Simulation summary

With r²SCAN, we obtain for Cu3Zn2V2O10 (P-3m1) a magnetic moment of 0.00 μB/atom.
With r²SCAN, we obtain for Rb4Cu5O10 (C2/m) a magnetic moment of 0.05 μB/atom.
With r2SCAN+rVV10, we obtain for Hg2GeTe4 (I-42m) a magnetic moment of 0.00 μB/atom.
Calculations on Zr2HgS (R-3m) with r²SCAN yield a magnetic moment of 0.00 μB/atom.
Calculations on Ti2Mn3Ge3O (P6_3/mcm) with r²SCAN yield a magnetic moment of 1.17 μB/atom.
Calculations on Ag3F8 (P-1) with HSE06 yield a magnetic moment of 0.09 μB/atom.
Calculations on Li2CdSiS4 (Pmn2_1) with r2SCAN+rVV10 yield a magnetic moment of 0.00 μB/atom.
With r²SCAN, we obtain for CaZnPb (P6_3/mmc) a magnetic moment of 0.00 μB/atom.
With r2SCAN+rVV10, we obtain for Cu2SnBr6 (C2) a magnetic moment of 0.00 μB/atom.
With PBE, we obtain for BaSeO3 (P2_1/m) a magnetic moment of 0.00 μB/atom.
With r²SCAN, we obtain for NdFeN2 (P3121) (remark: 4f moments left out) a magnetic moment of 0.00 μB/atom.
Calculations on Mg3SeO6 (R-3) with r²SCAN yield a magnetic moment of 0.00 μB/atom.